Calculated properties

Compound  Space group  Functional  Result
Bi4 Ti1  Ibam  r2SCAN+rVV10  interband part of Im ε(ω) at a photon energy of 3 eV 21; interband part of Im ε(ω) at a photon energy of 5 eV 5.7
Ca2 In1 Pd4 Sn3  P-4m2  DFT (r2SCAN)  interband part of Im ε(ω) at a photon energy of 0.5 eV 88; interband part of Im ε(ω) at a photon energy of 0.75 eV 45; interband part of Im ε(ω) at a photon energy of 1 eV 26; interband part of Im ε(ω) at a photon energy of 1.25 eV 20; interband part of Im ε(ω) at a photon energy of 1.5 eV 16; interband part of Im ε(ω) at a photon energy of 2 eV 11
Ba1 Ge4 Sr1  Immm  DFT (r2SCAN)  interband part of Im ε(ω) at a photon energy of 0.5 eV 43; interband part of Im ε(ω) at a photon energy of 0.75 eV 42; interband part of Im ε(ω) at a photon energy of 1 eV 18; interband part of Im ε(ω) at a photon energy of 1.25 eV 10; interband part of Im ε(ω) at a photon energy of 1.5 eV 8.7; interband part of Im ε(ω) at a photon energy of 2 eV 7.8
Ni4 Si4 Sr1  P4_2/nmc  DFT (r2SCAN)  interband part of Im ε(ω) at a photon energy of 3 eV 12; interband part of Im ε(ω) at a photon energy of 5 eV 9.8
As2 Ge1 Zr3  Immm  DFT (r2SCAN)  interband part of Im ε(ω) at a photon energy of 0.5 eV 16; interband part of Im ε(ω) at a photon energy of 0.75 eV 11; interband part of Im ε(ω) at a photon energy of 1 eV 9.5; interband part of Im ε(ω) at a photon energy of 1.25 eV 10; interband part of Im ε(ω) at a photon energy of 1.5 eV 11; interband part of Im ε(ω) at a photon energy of 2 eV 13
Nb5 Pt1 Ta2  I4/mmm  DFT (r2SCAN)  interband part of Im ε(ω) at a photon energy of 3 eV 14; interband part of Im ε(ω) at a photon energy of 5 eV 14
Cr1 Mn3 Ta4  P4/mmm  DFT (r2SCAN)  interband part of Im ε(ω) at a photon energy of 0.5 eV 14; interband part of Im ε(ω) at a photon energy of 0.75 eV 18; interband part of Im ε(ω) at a photon energy of 1 eV 23; interband part of Im ε(ω) at a photon energy of 1.25 eV 22; interband part of Im ε(ω) at a photon energy of 1.5 eV 25; interband part of Im ε(ω) at a photon energy of 2 eV 30
Ag1 Hf1 Ni4  F-43m  DFT (r2SCAN)  interband part of Im ε(ω) at a photon energy of 3 eV 13; interband part of Im ε(ω) at a photon energy of 5 eV 9.5
Ag1 Zn1  I4_1/amd  DFT (r2SCAN)  interband part of Im ε(ω) at a photon energy of 0.5 eV 10; interband part of Im ε(ω) at a photon energy of 0.75 eV 20; interband part of Im ε(ω) at a photon energy of 1 eV 34; interband part of Im ε(ω) at a photon energy of 1.25 eV 32; interband part of Im ε(ω) at a photon energy of 1.5 eV 21; interband part of Im ε(ω) at a photon energy of 2 eV 13
Cu2 Ga1 Pd6  Fmmm  DFT (r2SCAN)  interband part of Im ε(ω) at a photon energy of 0.5 eV 48; interband part of Im ε(ω) at a photon energy of 0.75 eV 35; interband part of Im ε(ω) at a photon energy of 1 eV 31; interband part of Im ε(ω) at a photon energy of 1.25 eV 28; interband part of Im ε(ω) at a photon energy of 1.5 eV 24; interband part of Im ε(ω) at a photon energy of 2 eV 16
Fe1 Pt6 Rh1  P4/mmm  DFT (r2SCAN)  interband part of Im ε(ω) at a photon energy of 0.5 eV 113; interband part of Im ε(ω) at a photon energy of 0.75 eV 75; interband part of Im ε(ω) at a photon energy of 1 eV 58; interband part of Im ε(ω) at a photon energy of 1.25 eV 43; interband part of Im ε(ω) at a photon energy of 1.5 eV 38; interband part of Im ε(ω) at a photon energy of 2 eV 30
Al1 Ca2 Pt2 Sn3  Cm  DFT (r2SCAN)  interband part of Im ε(ω) at a photon energy of 0.5 eV 29; interband part of Im ε(ω) at a photon energy of 0.75 eV 29; interband part of Im ε(ω) at a photon energy of 1 eV 25; interband part of Im ε(ω) at a photon energy of 1.25 eV 23; interband part of Im ε(ω) at a photon energy of 1.5 eV 20; interband part of Im ε(ω) at a photon energy of 2 eV 20
Cu1 Ir2 Y2  Immm  DFT (r2SCAN)  interband part of Im ε(ω) at a photon energy of 3 eV 15; interband part of Im ε(ω) at a photon energy of 5 eV 8.3
L12 CrPd3  -  DFT (r2SCAN)  interband part of Im ε(ω) at a photon energy of 0.5 eV 126; interband part of Im ε(ω) at a photon energy of 0.75 eV 63; interband part of Im ε(ω) at a photon energy of 1 eV 40; interband part of Im ε(ω) at a photon energy of 1.25 eV 26; interband part of Im ε(ω) at a photon energy of 1.5 eV 20; interband part of Im ε(ω) at a photon energy of 2 eV 12
Bi4 Ca3 Cu2 Zn2  P-3m1  r2SCAN+rVV10  interband part of Im ε(ω) at a photon energy of 3 eV 21; interband part of Im ε(ω) at a photon energy of 5 eV 8.5
Al3 C5 Hf3  P6_3/mmc  DFT (r2SCAN)  interband part of Im ε(ω) at a photon energy of 3 eV 6.0; interband part of Im ε(ω) at a photon energy of 5 eV 8.3
bcc Fe  -  DFT (r2SCAN)  interband part of Im ε(ω) at a photon energy of 0.5 eV 3.2; interband part of Im ε(ω) at a photon energy of 0.75 eV 6.4; interband part of Im ε(ω) at a photon energy of 1 eV 10; interband part of Im ε(ω) at a photon energy of 1.25 eV 12; interband part of Im ε(ω) at a photon energy of 1.5 eV 16; interband part of Im ε(ω) at a photon energy of 2 eV 17
stannite Cu2ZnGeTe4  -  r2SCAN+rVV10  interband part of Im ε(ω) at a photon energy of 3 eV 9.4; interband part of Im ε(ω) at a photon energy of 5 eV 9.7
SrPtGaAl2  I4mm  DFT (r2SCAN)  interband part of Im ε(ω) at a photon energy of 0.5 eV 23; interband part of Im ε(ω) at a photon energy of 0.75 eV 24; interband part of Im ε(ω) at a photon energy of 1 eV 34; interband part of Im ε(ω) at a photon energy of 1.25 eV 33; interband part of Im ε(ω) at a photon energy of 1.5 eV 26; interband part of Im ε(ω) at a photon energy of 2 eV 18
In4Sn3Bi2  C2/m  r2SCAN+rVV10  interband part of Im ε(ω) at a photon energy of 3 eV 9.6; interband part of Im ε(ω) at a photon energy of 5 eV 2.6
Nb13 Ta3  Amm2  DFT (r2SCAN)  interband part of Im ε(ω) at a photon energy of 0.5 eV 22; interband part of Im ε(ω) at a photon energy of 0.75 eV 8.2; interband part of Im ε(ω) at a photon energy of 1 eV 8.0; interband part of Im ε(ω) at a photon energy of 1.25 eV 11; interband part of Im ε(ω) at a photon energy of 1.5 eV 12; interband part of Im ε(ω) at a photon energy of 2 eV 15
Cu1 Sn1 Zn1 Zr1  Pmmm  DFT (r2SCAN)  interband part of Im ε(ω) at a photon energy of 3 eV 14; interband part of Im ε(ω) at a photon energy of 5 eV 12
Au3 La3 Pt2  Cmcm  DFT (r2SCAN)  interband part of Im ε(ω) at a photon energy of 0.5 eV 73; interband part of Im ε(ω) at a photon energy of 0.75 eV 54; interband part of Im ε(ω) at a photon energy of 1 eV 29; interband part of Im ε(ω) at a photon energy of 1.25 eV 22; interband part of Im ε(ω) at a photon energy of 1.5 eV 18; interband part of Im ε(ω) at a photon energy of 2 eV 12
Ba1 Ge1 Pt2 Si1  P4/nmm  DFT (r2SCAN)  interband part of Im ε(ω) at a photon energy of 0.5 eV 52; interband part of Im ε(ω) at a photon energy of 0.75 eV 52; interband part of Im ε(ω) at a photon energy of 1 eV 37; interband part of Im ε(ω) at a photon energy of 1.25 eV 22; interband part of Im ε(ω) at a photon energy of 1.5 eV 26; interband part of Im ε(ω) at a photon energy of 2 eV 14
Rh5 Si1 Sn1  P4/mmm  DFT (r2SCAN)  interband part of Im ε(ω) at a photon energy of 0.5 eV 89; interband part of Im ε(ω) at a photon energy of 0.75 eV 75; interband part of Im ε(ω) at a photon energy of 1 eV 57; interband part of Im ε(ω) at a photon energy of 1.25 eV 37; interband part of Im ε(ω) at a photon energy of 1.5 eV 24; interband part of Im ε(ω) at a photon energy of 2 eV 22
Eu2SnS4  Pbam  r2SCAN+rVV10  interband part of Im ε(ω) at a photon energy of 0.5 eV 24; interband part of Im ε(ω) at a photon energy of 0.75 eV 8.7; interband part of Im ε(ω) at a photon energy of 1 eV 2.9; interband part of Im ε(ω) at a photon energy of 1.25 eV 0.67; interband part of Im ε(ω) at a photon energy of 1.5 eV 0.65; interband part of Im ε(ω) at a photon energy of 2 eV 1.3
Ba4Pt2Cl  R-3m  r2SCAN+rVV10  interband part of Im ε(ω) at a photon energy of 3 eV 3.7; interband part of Im ε(ω) at a photon energy of 5 eV 3.3
Bi3In3S8  R-3m  r2SCAN+rVV10  interband part of Im ε(ω) at a photon energy of 0.5 eV 5.7; interband part of Im ε(ω) at a photon energy of 0.75 eV 4.0; interband part of Im ε(ω) at a photon energy of 1 eV 1.9; interband part of Im ε(ω) at a photon energy of 1.25 eV 3.3; interband part of Im ε(ω) at a photon energy of 1.5 eV 2.8; interband part of Im ε(ω) at a photon energy of 2 eV 4.1
Au4 In1 Mg2 Sn1  R-3m  DFT (r2SCAN)  interband part of Im ε(ω) at a photon energy of 0.5 eV 90; interband part of Im ε(ω) at a photon energy of 0.75 eV 68; interband part of Im ε(ω) at a photon energy of 1 eV 70; interband part of Im ε(ω) at a photon energy of 1.25 eV 69; interband part of Im ε(ω) at a photon energy of 1.5 eV 45; interband part of Im ε(ω) at a photon energy of 2 eV 21
Er1 Tl1  Pm-3m  DFT (r2SCAN)  interband part of Im ε(ω) at a photon energy of 3 eV 9.9; interband part of Im ε(ω) at a photon energy of 5 eV 6.1
Mg6In5Ga  C2/m  DFT (r2SCAN)  interband part of Im ε(ω) at a photon energy of 3 eV 8.0; interband part of Im ε(ω) at a photon energy of 5 eV 1.3
Cu1 Pt1 S2 Sb1  Cmc2_1  DFT (r2SCAN)  interband part of Im ε(ω) at a photon energy of 0.5 eV 2.0; interband part of Im ε(ω) at a photon energy of 0.75 eV 10; interband part of Im ε(ω) at a photon energy of 1 eV 19; interband part of Im ε(ω) at a photon energy of 1.25 eV 16; interband part of Im ε(ω) at a photon energy of 1.5 eV 16; interband part of Im ε(ω) at a photon energy of 2 eV 14